Calculated properties

Formula; Symmetry; Functional; net magnetization [μ_B/atom]
Hf2ZrAlC2; P63/mmc, no. 194; DFT (r2SCAN); 0.0